ZnCdHg<sub>2</sub>Te<sub>4</sub> (space group Cm) by r2SCAN (remark: doubtful: it includes the strain energy of another functional's geometry) => E<sub>mix</sub> (ref. CdHgTe<sub>2</sub> and ZnHgTe<sub>2</sub>, both P3m1) -0.885 meV per atom